compound; case; functional; remark; result
gaseous Zn(OH)(iPr-amd)⁺; doublet, cation of: (N,N'-diisopropylacetamidinato)(hydroxo)zinc; ωB97X-D3(BJ); -; "r(Zn-O) 1.767 Å; shortest distance from the central zinc atom to a ligand nitrogen atom 2.058 Å; longest centre–ligand distance r_max(Zn–N) 2.088 Å; ∠N–Zn–N 63 °; smallest nitrogen–zinc–oxygen angle 137 °; max. bond angle N-Zn-O 160 °"
first transition state in the aqueous cleavage of the Zn-O bond of Zn(OH)(H2O)2-OGa(OH)2(H2O) (a cluster model of an oxide of In, Ga, Zn or Sn, such as IGZO or ITO) by HF2⁻; "3 further explicit waters, etchant at 1 mol/L, a path on which the metal first binds the new group; at this point: Zn-F forms"; B3LYP-D4/C-PCM; -; "length of the Zn–O bond to the leaving group 1.982 Å; imaginary frequency magnitude 109 cm-1; d(Zn–F) of the forming bond 2.569 Å; angle between the incoming and leaving groups at the reaction center 68 °"
the first transition state in the aqueous cleavage of the Zn-O bond of Zn(OH)(H2O)2-OZn(OH)(H2O)2 (a cluster model of an oxide of In, Ga, Zn or Sn, such as IGZO or ITO) by two HF; "3 further explicit waters, etchant at 1 mol/L, its parts already together, a path on which the metal first binds the new group; at this point: Zn-F forms"; B3LYP-D4/C-PCM; -; "length of the Zn–O bond to the leaving group 1.962 Å; imaginary frequency magnitude 119 cm-1; d(Zn–F) of the forming bond 2.538 Å; angle between the incoming and leaving groups at the reaction center 104 °"
gaseous Zn(OH)(iPr-amd)⁻; doublet, anion of: (N,N'-diisopropylacetamidinato)(hydroxo)zinc; ωB97X-D3(BJ); the ion is at best metastable; "r(Zn-O) 1.920 Å; shortest distance from the central zinc atom to a ligand nitrogen atom 2.139 Å; longest centre–ligand distance r_max(Zn–N) 2.191 Å; ∠N–Zn–N 62 °; smallest nitrogen–zinc–oxygen angle 106 °; max. bond angle N-Zn-O 115 °"
the reactant complex of the gas-phase ligand exchange Rh(acac)(cod) + Zn(C2H5)2 → Rh(C2H5)(cod) + Zn(C2H5)(acac); "singlet; acac: acetylacetonate, cod: 1,5-cyclooctadiene"; ωB97X-D3(BJ); -; "r_Zn–O (bond formed during the reaction) 3.19 Å; Mayer bond order of the Zn–O bond formed in the reaction 0.00"
first intermediate in the aqueous cleavage of the Zn-O bond of Zn(OH)(H2O)2-OSn(OH)3 (a cluster model of an oxide of In, Ga, Zn or Sn, such as IGZO or ITO) by HF2⁻; "3 further explicit waters, etchant at 1 mol/L, a path on which the metal first binds the new group; at this point: with the bond whole and a new group other than water on the metal"; B3LYP-D4/C-PCM; -; "length of the Zn–O bond to the leaving group 1.967 Å; zinc–fluorine distance in the new bond 1.901 Å; angle between the newly bound group and the leaving group at the reaction center 116 °"